Calculated properties

## BiInSe3 in C2/m
r2SCAN+D3(BJ) results
remark: doubtful: it includes the strain energy of another functional's geometry
formation enthalpy: -0.55 eV/atom

## MnBi2Se2Te2 in P1, I substituting for Se (next to 3 Bi), 1 in 8
PBE+D3(BJ) results
substitution energy: 0.52 eV

## orthorhombic Ge₂Si in No. 31
HSE06 hybrid DFT results
computed energy gap: 1.09 eV

## tetragonal ZnI₂ (zinc(II) iodide) in No. 137, freestanding sheet, 2-layer
DFT-LDA results
conduction band minimum below the vacuum level: 3.50 eV

## monoclinic ordered CdAs₀.₅P₁.₅ in No. 5, neutral copper interstitial, 24-atom supercell
DFT (PBEsol) results
maximum host-atom displacement: 2.596 angstrom

## Y2Sc4In2CN7 in I-42m, middle pair
DFT (PBE) results
remark: doubtful: the moment doesn't fit the electron count, so bands are partly filled on this k-mesh
total spin magnetic moment of the cell: 1.034 μ_B
largest local magnetic moment (spin contribution): 0.166 μ_B

## InAlSTe2, I substituting for Te (6-fold site) in a sheet, 12.5% I
DFT (PBEsol) results
D(E) averaged from about 0.4 eV below to about 0.4 eV above E_F: 0.259 states/eV per atom

## monoclinic Se₄SnTi in No. 10, freestanding sheet, 1L
DFT (PBEsol) results
work function φ: 5.69 eV

## cubic ordered AlAs₀.₂₅P₀.₇₅ in No. 215
DFT (PBEsol) results
remark: doubtful
static dielectric constant κ: 10.8

## monoclinic Bi₃SbTe₆ in No. 8, freestanding sheet, 1L
rev-vdW-DF2 results
formation enthalpy: -0.13 eV/atom

## orthorhombic ordered In₀.₃₇₅Ga₀.₆₂₅As in No. 38
DFT-LDA results
cell length a: 4.081 angstrom
lattice parameter b: 16.32 angstrom
c-axis lattice parameter: 11.57 angstrom
density: 5.569 g/cm3
nearest-neighbor distance averaged over all atoms: 2.473 angstrom
average distance from Ga to its 4 nearest neighbors: 2.456 angstrom

## Ru (elemental ruthenium), thin film exposing the (0001) face, ca. 11 Å thick, outermost ruthenium exchanged for platinum
BLYP results
D(E) averaged from about 0.2 eV below to about 0.2 eV above E_F: 0.868 states/eV per atom

## tetragonal HfO₈Si₂Zr in No. 119
MACE-MPA-0+D3(BJ) (machine-learned potential) results
volume: 11.0 Å3/atom

## NbSe2 in P63/mmc
PBE+D3(BJ) results
cell length a: 3.418 angstrom
c-axis lattice parameter: 24.23 angstrom
density: 6.794 g/cm3
nearest-neighbor distance averaged over all atoms: 2.591 angstrom
average interlayer spacing: 6.058 angstrom
experiment: a = 3.44, c = 25.24 Å (4H, phase reported at Nb excess x 0.05-0.17); NbSe2 (2H, P63/mmc): density 6.3 g/cm³

## orthorhombic ordered Sc₀.₈In₀.₂N in No. 71, (010) face, 6.8 Å thin film
rev-vdW-DF2 results
computed direct band gap: 0.835 eV

## trigonal AlInN₃Sc in No. 164, neutral scandium vacancy, 48-atom supercell
r2SCAN meta-GGA results
total spin magnetic moment of the cell: 3 μ_B
largest local magnetic moment (spin contribution): 0.445 μ_B